Computed values

SrMgGe3 [Cmcm], (110) surface, 8.5 Å film by MGGAC => calculated band gap 0.0 eV